| Compound | Space group | lab value | Theory | Result |
|---|---|---|---|---|
| Mo4H3 | P3m1 | - | r²SCAN | density ρ 9.42 g/cm³; energy relative to competing phases 108 meV per atom; E<sub>coh</sub> per atom 4.11 eV per atom; total DOS at the Fermi energy 0.62 per eV per atom |
| NaPd3GeP | Imm2 | - | r²SCAN | density ρ 7.29 g/cm³; E<sub>coh</sub> per atom 3.98 eV per atom; total DOS at the Fermi energy 0.30 per eV per atom |
| Mg<sub>2</sub>BaF<sub>6</sub> | No. 193 | - | r²SCAN | density ρ 3.72 g/cm³; energy relative to competing phases 21 meV per atom; E<sub>coh</sub> per atom 5.13 eV per atom |
| NiLi<sub>3</sub>O<sub>2</sub>F<sub>2</sub> | No. 139 | - | r2SCAN+U | density ρ 3.80 g/cm³; energy relative to competing phases 147 meV per atom; total DOS at the Fermi energy 0.09 per eV per atom |
| BaN<sub>6</sub> | No. 11 | density = 3.22 g/cm³ | r2SCAN+rVV10 | density ρ 3.31 g/cm³; energy relative to competing phases 53 meV per atom; E<sub>coh</sub> per atom 4.72 eV per atom |
| TaSi2 | Cmcm | TaSi2 (P6222): density = 9.2 g/cm³ | r2SCAN+rVV10 | density ρ 8.86 g/cm³; E<sub>coh</sub> per atom 6.26 eV per atom; total DOS at the Fermi energy 0.367 per eV per atom |
| VRhO<sub>4</sub> | No. 113 | - | r2SCAN+rVV10 | density ρ 6.03 g/cm³; energy relative to competing phases -34 meV per atom; E<sub>coh</sub> per atom 5.58 eV per atom |
| orthorhombic perovskite HfSrO<sub>3</sub> | No. 62 | density = 7.6 g/cm³ (orthorhombic perovskite) | r²SCAN | density ρ 7.64 g/cm³; energy relative to competing phases -49 meV per atom; E<sub>coh</sub> per atom 6.99 eV per atom |